Calculated properties

Formula; Method; Remark; Enthalpy of reaction at 298 K [kJ mol⁻¹]
the gas-phase reaction SiCl3N(CH3)2 → SiCl3N(CH2)(CH3) + H; optB88-vdW//PBE0-D3(BJ); not checked against measurements; 381.5
the gas-phase reaction CH2F2 → CHF2 + H; CCSD(T)//PBE0-D3(BJ); not checked against measurements; 425.2
gas-phase reaction TiCp2Me2 + HF → TiCp2MeF + CH4; r2SCAN-D4//PBE0-D3(BJ); not checked against measurements; -210.2
gas-phase reaction GeMe3(nPr) → GeHMe3 + propene; r2SCAN-D4//PBE0-D3(BJ); not checked against measurements; 105.7